Simulation summary

Formula  Space group  System  Theory  Remark  Result
tetragonal Zn3CdSe4  P-4m2  biaxially strained by +0.75% in the (110) plane  Stillinger-Weber (force field)  -  lowest optical phonon at the zone centre (negative if imaginary) 62.81 cm⁻¹
monoclinic TaTlSr2O6  C2/m  -  HSE06  -  calculated smallest direct gap 3.910 eV
tetragonal AuTi3  P4/mmm  biaxially strained by +1% in the (001) plane  r²SCAN  without LO-TO splitting  top optical phonon 280 cm-1
Hf2Cu3Ga  R-3m  -  r2SCAN+D3(BJ)-ATM  -  volume 15.0 Å³/atom